DFT results

hafnium silver germanide (HfAgGe2) [P4/nmm] | DFT-HSE06 | mean density of states in a window of roughly ±0.4 eV centred on E_F 0.340 states/eV per atom
Hf8C3N2 [C2/m] | TM | mean density of states in a window of roughly ±0.4 eV centred on E_F 0.387 states/eV per atom
Y-Zn-Al compound Y8ZnAl2 [P-1], Lu on the Y site (next to 2 Al, 10 Y and 1 Zn), 1-in-24 replacement | HSE12 | mean density of states in a window of roughly ±0.4 eV centred on E_F 0.671 states/eV per atom
Ti-Ga compound Ti3Ga5 [Pmmm], neutral antisite Ga on the Ti sublattice (next to 10 Ga and 2 Ti), supercell size: 32 atoms | DFT-HSE06 | mean density of states in a window of roughly ±0.4 eV centred on E_F 0.346 states/eV per atom